Calculated properties

HSE06 hybrid DFT run on near-interface O vacancy in SiO2/4H-SiC(1-100), z = 5.5 Å into a-SiO2 (z = 0 at interface 2), bonding neighbors: 2 Si (remark: one site in one model; shallow levels aren't counted) finished: stable charge state at the VBM of 4H-SiC = 2 e, lowest-formation-energy charge state at the 4H-SiC conduction band minimum = 0.00 e